Simulation summary

NaMnP (sodium manganese phosphide) [P4/nmm, tetragonal] by r2SCAN => highest phonon frequency ω_max 338 cm⁻¹, maximum ω_LO(Γ) 338 cm⁻¹, mean phonon frequency 195 cm⁻¹, Debye temperature from the mean phonon frequency 373 K, maximum phonon gap width Δω_max 33 cm⁻¹, zero-point energy 36.2 meV per atom